amorphous InGaZnO4 with a low mass density of 4.75 g cm⁻³, O atom (bonded to 2 Ga and 1 Zn; 3.25 Å from the defect) at an O vacancy (charge 0; the missing O was bonded to 1 In and 2 Ga; nearest metals In at 1.6 Å, Ga at 1.6 Å, Ga at 2.5 Å, Ga at 3.3 Å and Ga at 3.6 Å) by DFT-r2SCAN (remark: not checked against measurements; a learned potential made the glass; includes a lasting rearrangement of the glass; with the core hole its sign may differ) → O 1s XPS binding energy shift (initial-state approximation) referenced to the mean of all O sites in the defect-free film -0.10 eV, change in the atom's initial-state O 1s binding energy on introducing the defect -0.52 eV